Calculated properties

DD-RSH-CAM run on ζ-niobium pentoxide, Zn-on-Nb substitution (Zn_Nb) (remark: a charge may not be stable) finished: transition level above valence band (+2/+1) = 1.72 eV, transition level below conduction band (+2/+1) = 3.10 eV, transition level above valence band (+1/0) = 1.80 eV, transition level below conduction band (+1/0) = 3.01 eV
r2SCAN on HSE06 geometries run on hexagonal La2O3 (P-3m1), Mn on La's site, charge +1, spin 3/2, about Cs symmetry, nucleus: La with 7 O at 2.36 to 2.70 Å, 3.95 Å from the atom with the most spin, mean of 2 alike (remark: hardly checked against measurements for such a metal; this charge is never the stable one; the isotropic part lacks core polarization) finished: isotropic ¹³⁹La hyperfine coupling a = -0.51 MHz, axial ¹³⁹La hyperfine coupling b (A∥ = a + 2b) = -0.38 MHz
RPBE on r2SCAN geometries run on Ru2Al3 (I4/mmm), Mg on Ru's site (remark: not checked against measurements) finished: solution energy (against bulk Mg and bulk Ru) = 1.94 eV
RPBE//rev-vdW-DF2 run on NH3 on PF3/Rh(111) at a precoverage of 3.0 PF3/nm², 1.01 nm² surface supercell (remark: the same calculation in rev-vdW-DF2 missed its lab check on clean surfaces) finished: adsorption energy (negative if bound) = -0.67 eV, change in adsorption energy from the clean surface (positive if weaker) = -0.08 eV
DD-r2SCAN run on 4H-SiC (P63mc), Ga on Si's site next to a vacancy of C, in its lowest form at each charge (remark: not checked against measurements) finished: transition level above valence band (+1/0) = 2.18 eV, pressure coefficient of the transition level's height above the valence band (+1/0) = 0 meV/GPa, pressure coefficient of the transition level's depth below the conduction band (+1/0) = 3 meV/GPa
r2SCAN with a full core hole run on a-InGaZnO (In:Ga:Zn = 3:1:1), O atom (neighbours In at 2.03 Å (which has 6 O), In at 2.05 Å (6 O), In at 2.10 Å (6 O)), quenched sample no. 8, free of defects, convolved with a 1 eV broadening function, energies calibrated on the observed peak of ZnO (remark: such values missed their lab check; a learned potential made the glass) finished: onset of the O K-edge absorption (where the cross-section reaches 0.25 Mb) = 531.48 eV, centroid of the O K-edge absorption (over 528 to 548 eV) = 538.56 eV, peak energy of the O K-edge absorption (1st of 4 peaks) = 532.9 eV, peak energy of the O K-edge absorption (2nd of 4 peaks) = 535.2 eV, peak energy of the O K-edge absorption (3rd of 4 peaks) = 538.1 eV, peak energy of the O K-edge absorption (4th of 4 peaks) = 540.5 eV
PBEsol on r2SCAN+rVV10 geometries run on a free-standing (101) film of 6 cation layers cut from anatase (I41/amd) TiO2, 2×1 cell, bare, doped with 1 Ce for Ti per 39 Å² cell, dopants in the outermost cation layer (remark: not checked against measurements) finished: solution energy (taking up fluorite CeO2 and giving off rutile TiO2) = 1.048 eV per Ce, change on doping in the vacuum-level step (face near the dopants minus far face) = -1.39 eV
optB88-vdW//rev-vdW-DF2 run on Al(CH3)2* fragmentation step giving Al(CH3)* + CH3* on a RuAl(110) slab with an Al/Ru mixed termination (remark: this method puts whole depositions too far uphill) finished: reaction energy (each species adsorbed separately) = -0.15 eV
DFT-r2SCAN run on rock-salt magnesium oxide, Ga–H defect pair (Ga_Mg–H_i), charge -2, atom: Mg with 1 H at 1.78 Å and 6 O at 2.13 to 2.24 Å, 1.8 Å from the defect finished: Bader charge of Mg (ground state) = 1.68 e, change in the Bader charge of Mg (from the perfect crystal) = 0.01 e
DFT-r2SCAN run on indium zinc oxide (amorphous, 2 In per 1 Zn), In atom (bonded to 6 O; to 5 O without the defect; 2.79 Å from the defect) at interstitial H (charge +1; as a hydroxyl; nearest metals Zn at 2.4 Å, In at 2.8 Å, In at 2.8 Å, In at 2.9 Å and In at 3.2 Å) (remark: such values missed their lab check, which had only other elements; a learned potential made the glass) finished: quadrupole coupling C_Q of ¹¹⁵In = 199 MHz, field-gradient asymmetry η = 0.86
DD-r2SCAN run on monoclinic zirconia, As-on-O substitution (As_O), 3-fold Zr-coordinated O site, mean distance 2.09 Å, total magnetic moment 0 μB for q = +1 and 1 μB for q = 0, metastable configuration for q = +1 (remark: it has rearranged away from the named sites; a lower electronic state was found; one charge is never the lowest (negative U); the carrier changes its orbital on the way; such barriers missed their lab check, and real ones can be far lower) finished: Marcus capture barrier (electron capture at charge +1) = 0.01 eV
LAK on r2SCAN geometries run on indium zinc oxide (amorphous, 5 In per 1 Zn), In atom (bonded to 6 O; 3.98 Å from the defect) at an O vacancy (charge +2; the missing O was bonded to 3 In; nearest metals In at 2.3 Å, In at 2.5 Å, In at 3.2 Å, In at 3.6 Å and In at 3.7 Å) (remark: such values missed their lab check, which had only other elements; a learned potential made the glass; includes a lasting rearrangement of the glass; the sign means little, as η is near 1) finished: quadrupole coupling C_Q of ¹¹⁵In = 63 MHz
RPBE run on cluster of 3 rhenium atoms on a clean NiSi(010) surface, orientation given in Pnma with b the shortest axis, energetically lowest form found, including reactive binding to the surface (remark: the same calculation in r2SCAN+rVV10 missed its lab check; may include a change of the surface itself; it reacts with the surface, and a lower structure may well be missing; the thin slab distorts; the surface is metastable, as it has a lower form) finished: binding energy per atom against isolated adatoms (positive if bound) = 0.34 eV, energy per atom relative to the bulk metal = 0.54 eV, binding energy per atom against free atoms (positive if bound) = 6.50 eV
r2SCAN molecular dynamics run on Si0.5Ge0.5(100)-(2×1) with one H on each dimer atom, then O added at 0.8 per nm², recoil ejection of SiH from the surface, kick along the outward normal to the group SiH as a whole, which has 1 Si-Si, 1 Si-Ge and 1 Si-O bonds to the surface and whose Si lies 1.38 Å below the highest atom, 1.22 nm² cell at 0 K, one trajectory after a recoil of 11.85 eV finished: rise of the SiH (at 6.12 fs) = 0.53 Å, rise of the SiH (at 12.2 fs) = 1.00 Å, rise of the SiH (at 20.71 fs) = 1.55 Å, rise of the SiH (at 29.8 fs) = 2.01 Å, rise of the SiH (at 42.01 fs) = 2.51 Å, rise of the SiH (at 57.04 fs) = 3.02 Å
DFT-r2SCAN run on gallium zinc oxide (amorphous, 1 Ga per 2 Zn), O atom (bonded to 3 Ga; 2.99 Å from the defect) at an O vacancy holding one H (charge +1; as H on metal; the missing O was bonded to 1 Ga and 2 Zn; nearest metals Ga at 1.8 Å, Zn at 1.9 Å, Zn at 2.6 Å, Zn at 3.4 Å and Ga at 3.4 Å) (remark: not checked against measurements; a learned potential made the glass; without the cell's charged background, about 0.2 eV higher per unit of positive charge; with the core hole its sign may differ) finished: initial-state O 1s binding-energy shift (relative to its element's mean in the defect-free film) = 0.30 eV, initial-state O 1s binding-energy shift (relative to the same atom without the defect) = 0.16 eV
r2SCAN molecular dynamics run on monolayer MoS2, one impact of a neutral 50 eV Ar atom, target at 0 K, bombarded at 75° to the normal, line of incidence 1.18 and 0.63 Å from two S atoms in the top surface plane (remark: not checked against measurements; one trajectory, not a mean) finished: number of the slab's bonds left broken = 0.00
DFT-HSE06 run on wurtzite AlN (P63mc), Zn on Al's site next to a vacancy of Al, charge 0, spin 1, about Cs symmetry, nucleus: N with 3 Al at 1.89 Å, with the most spin (remark: the ground state is unsure; may be spin-contaminated) finished: isotropic ¹⁴N hyperfine coupling a = 13.1 MHz, axial ¹⁴N hyperfine coupling b (A∥ = a + 2b) = 19.0 MHz, quadrupole coupling eQVzz/h of ¹⁴N = 5.78 MHz, field-gradient asymmetry η = 0.00, net spin on the atom (in its Voronoi cell) = 0.860 electrons, net s spin on the atom (in its PAW sphere) = 0.020 electrons
HSE06 ΔSCF on r2SCAN geometries run on gallium zinc oxide (amorphous, 2 Ga per 1 Zn), metal atom (of those within 4 Å) whose 1s level changes most at interstitial H (charge +1) (remark: not checked against measurements; a learned potential made the glass; without the cell's charged background, about 0.2 eV higher per unit of positive charge; some sites include a lasting rearrangement of the glass) finished: core-level Zn 2p binding-energy shift (relative to its element's mean in the defect-free film, lowest of 13 sites where that is Zn) = -0.30 eV, core-level Zn 2p binding-energy shift (relative to its element's mean in the defect-free film, highest of 13 sites where that is Zn) = 0.83 eV
ωB97M-V//ωB97X-D3(BJ) run on gaseous Te(NH2)(OtBu), name: amido(tert-butoxo)tellurium finished: Te 5p share of the orbital emptied by vertical ionization = 88 %, O 2p share of the orbital emptied by vertical ionization = 6 %, root-mean-square radius of the orbital emptied by vertical ionization = 1.7 Å
PBEsol on rescaled r2SCAN geometries run on vanadium (Im-3m, #229), F–vacancy complex, nearest neighbors of F: 5 V (remark: not checked against measurements; run without spin, though r2SCAN would give the crystal moments) finished: binding energy of interstitial F to the vacancy (positive if they attract, without zero-point energy) = 1.45 eV, binding energy of interstitial F to the vacancy (positive if they attract, with zero-point energy from r2SCAN) = 1.46 eV
HSE06 on r2SCAN geometries run on a-InGaZnO (In:Ga:Zn = 1:4:1), O atom (bonded to 1 Ga and 3 Zn; 3.67 Å from the defect) at interstitial H (charge +1; as a hydroxyl; nearest metals Ga at 2.3 Å, Ga at 2.4 Å, Ga at 2.7 Å, Ga at 3.0 Å and Ga at 3.0 Å) (remark: such values missed their lab check; a learned potential made the glass; the sign means little, as η is near 1) finished: quadrupole coupling C_Q of ¹⁷O = -3.57 MHz
DFT-HSE06 run on interstitial H near the interface of Al2O3 on 4H-SiC(0001), 0.2 Å into the amorphous Al2O3 from interface 2, the C face, (000-1), of 4H-SiC against Al2O3, bonded to 1 C at charge +1, bonded to 1 C at charge -1 (remark: one site in one model; includes a wider rearrangement of the stack; not converged with the cell's size; this method missed its lab check; includes rebonding) finished: mass-weighted displacement ΔQ between the charge states (+1/-1) = 23.3 amu^½ Å
RPBE//rev-vdW-DF2 run on BH3* dissociation into BH2* + H* on the Ir(111) surface at an acac coverage of 1.9 nm⁻², 1.61 nm² cell, acac: acetylacetonate (remark: the saddle is mainly another motion than the bond's breaking; further bonds break past the saddle; the top lies below the separated reactants or products) finished: activation barrier from the adsorbed reactant = -0.16 eV, reverse activation barrier from the separately adsorbed products = -0.11 eV
DFT (LDA) run on zinc blende AlN with C on 4.17% of the anion sites and O on 4.17% of the anion sites, stress-free, Al48C2N44O2 cell (remark: not checked against measurements) finished: lattice constant a = 4.351 Å
optB88-vdW//rev-vdW-DF2 run on adsorbed SiI2OH splitting into adsorbed SiI2 and OH on tetragonal MoSi2(110) with Mo/Si termination (remark: not checked against measurements) finished: reaction energy (each species adsorbed separately) = 0.55 eV
G0W0@r2SCAN + r2SCAN relaxation energies run on Al7BN8 (Cm, #8), Gd-on-Al substitution (Gd_Al), atomically ordered alloy, substitution at the 4b Wyckoff site, 4 neighbouring N atoms, average site–N distance 1.90 Å (remark: the carriers may be the host's own; the host's gap may be too narrow; not converged with the cell's size; not checked against measurements; 4f levels left out) finished: transition level above valence band (+2/0) = 0.89 eV, transition level above valence band (0/-1) = 4.77 eV
r2SCAN on HSE06 geometries run on HfZrO4 (Pc), Sr on Hf's site next to Ti on Hf's site, polar orthorhombic phase, Hf and Zr in alternate (001) planes, charge -1, spin 1/2, about C1 symmetry, nucleus: Hf with 7 O at 2.03 to 2.27 Å, 2.08 Å from the atom with the most spin (remark: this charge is never the stable one; the isotropic part lacks core polarization) finished: isotropic ¹⁷⁷Hf hyperfine coupling a = -23.0 MHz, axial ¹⁷⁷Hf hyperfine coupling b (A∥ = a + 2b) = 0.71 MHz
r2SCAN on r2SCAN+rVV10 geometries run on unsupported 6-cation-layer ZrO2 (001) slab cleaved from the monoclinic P21/c phase, 2x1 cell, bare film, Al-doped at 1 Zr sites with 1 interstitial H, cell area 54 Å², dopants in the central layers (remark: not checked against measurements) finished: solution energy (taking up corundum and H2O and giving off monoclinic ZrO2) = 0.802 eV per Al, magnitude of the change on doping in the vacuum-level step = 0.07 eV
r2SCAN+rVV10//rev-vdW-DF2 run on atomic N adsorbed on Al/Co-terminated CoAl(110) precovered with 3.3 I per nm², 0.91 nm² cell (remark: the same calculation in rev-vdW-DF2 missed its lab check on clean surfaces; the slab's lower magnetic state isn't used) finished: formation energy (against NH3(g) and H2(g)) = 0.15 eV, change in adsorption energy from the clean surface (positive if weaker) = 0.13 eV
DD-r2SCAN run on IGZO (P2/m, #10), Li–Sn defect pair (Li_Zn–Sn_Ga), ordered cations, spin moment of 1 μB in the +1 charge state and 0 μB in the 0 charge state finished: transition level above valence band (+1/0) = 0.86 eV, transition level below conduction band (+1/0) = 3.23 eV
rev-vdW-DF2//r2SCAN+rVV10 run on Ge(111):Cl, reaction GeCl2(g) + Cl* → GeCl3* (insertion in a surface bond) at a surface Ge atom, surface cell area 1.25 nm² (remark: not checked against measurements) finished: activation barrier (from the adsorbed state) = 0.92 eV, transition-state energy (relative to the separated reactants) = 0.65 eV, reverse barrier = 0.63 eV, overall barrier (largest rise from any state to a later one) = 0.92 eV
r2SCAN-D4/SMD//B3LYP-D4 with 12 explicit outer waters run on aqueous equilibrium [Pd(H2O)4]²⁺ + C10H12N2O8⁴⁻ ⇌ [Pd(C10H12N2O8)]²⁻ + 4 H2O, ligand, in any protonation state: ethylenediaminetetraacetate (remark: the same calculation in ωB97M-V/SMD missed its lab check; the method's mean absolute error on like measurements is 2.9 log units; a structure keeps a stray imaginary mode) finished: log10 of the binding constant at 25 °C = 38.0